Computed values

compound; space group; system; functional; average distance from each atom to its closest neighbor [Å]; ⟨d⟩ from the Ga site to its 4 NNs [Å]
BGaP2; P-4m2, no. 115; on the lattice of InBP2; DFT-PBE; 2.214; 2.426